Computed values

DFT (r2SCAN) predicts that CoPt$_{3}$Mn$_{4}$ in C2/m (remark: not the ground state) has a formation energy of -0.3 eV per atom.

MS1 predicts that beta-GaS in P63/mmc (+0.75% uniaxial strain along [11-20]) has a hole mass (harmonic mean over directions) of 0.564 m_e.

DFT (r2SCAN) gives TiMo$_{3}$Se$_{2}$Te$_{6}$ in P3m1 (-1% biaxial strain parallel to (0001)) a density of states within about 0.4 eV of the Fermi level of 0.277 states/eV per atom.

DFT (r2SCAN) predicts that Ta$_{2}$In$_{2}$C in R$\bar{3}$m (lattice parameters set to Zr$_{2}$In$_{2}$C values) has a mean distance to the nearest neighbour of 2.571 Å and a mean distance from the Ta site to its 3 nearest neighbours of 2.247 Å.

DFT (r2SCAN) predicts that Mo$_{2}$GaC in P$\bar{6}$m2 ([1$\bar{1}$00], [11$\bar{2}$0] shear strain component = +2.25%) (remark: doubtful: the average over energy may be far from the value at the Fermi level itself, and can even change the other way) has a density of states within about 0.2 eV of the Fermi level of 0.548 states/eV per atom.

DFT (r2SCAN) predicts that In$_{5}$BiSe$_{4}$ in Immm has a formation energy of -0.4 eV per atom.

SevenNet-0 (machine-learned potential) gives Co$_{2}$NiCu$_{3}$Sn$_{2}$ in Pm (uniaxially strained by -1% along [001]) an energy relative to the unstrained cell of 0.445 meV/atom and a uniaxial stress, positive in tension of -1.077 GPa.

MACE-MPA-0 (machine-learned potential) gives La2FeAlO6 in C2/m a lowest optical phonon at the zone centre (negative if imaginary) of 58.70 cm⁻¹.

PET-OMat-S+D3(BJ) (machine-learned potential) gives Be$_{4}$ZnSe$_{5}$ in I$\bar{4}$m2 a bulk modulus of 77 GPa.

DFT (PBEsol) gives K$_{2}$TeO$_{4}$ (dipotassium tellurate) in I4/mmm (lattice parameters set to Rb$_{2}$TeO$_{4}$ values) a mean distance to the nearest neighbour of 2.194 Å and a mean distance from the K site to its 9 nearest neighbours of 2.893 Å.

DFT (r2SCAN) gives ordered YTe$_{0.5}$S$_{0.5}$ in R$\bar{3}$m a density of states within about 0.2 eV of the Fermi level of 0.331 states/eV per atom and a mean Fermi velocity of 3.775 10⁵ m/s.

DFT-LDA gives SrCuSeF in P4/nmm an elastic constant C33 of 94.19 GPa, an elastic constant C44 of 33.75 GPa, a Poisson's ratio (Hill average) of 0.313, a longitudinal speed of sound in a polycrystal of 4.461 km/s, a transverse speed of sound in a polycrystal of 2.326 km/s and an elastic Debye temperature of 302.3 K.